DFT results

Compound; Space group; Case; Method; Volume [Å³ per atom]
C10H24P2O4; C2/m; uniaxially strained by -2% along [001]; rVV10; 9.3
Si5Ge4Sn; Imm2; uniaxially strained by +2.4% along [001]; GFN1-xTB (tight binding); 23.9
Hf4Ru5In; P4/mmm; -; HSE06; 16.7
Pb3Cd2Se5; R-3m; uniaxially strained by +1% along [11-20]; PBEsol; 25.9
Sn4GeSi3; P3m1; at 3 GPa; GFN1-xTB (tight binding); 25.6
MgHg4S4Se; Imm2; -; r2SCAN; 26.0
Y2O2Te; I4/mmm; -; vdW-DF-cx; 18.7
Cd4ZnSTeSe3; C2; uniaxially strained by +2.4% along [010]; PET-OMAD-S (machine-learned potential); 27.4